| Compound | Space group | Theory | Result |
|---|---|---|---|
| GaLaPRh₂ | P4/nmm, No. 129 | DFT (r2SCAN) | interband ε_2 at 0.5 eV 78; interband ε_2 at 0.75 eV 38; interband ε_2 at 1 eV 17; interband ε_2 at 1.25 eV 16; interband ε_2 at 1.5 eV 18; interband ε_2 at 2 eV 13 |
| Rh6Zn5Si | Immm | DFT (r2SCAN) | mean atoms-in-molecules (AIM) charge on Rh -0.54 e; mean atoms-in-molecules (AIM) charge on Zn 0.48 e; mean atoms-in-molecules (AIM) charge on Si 0.87 e |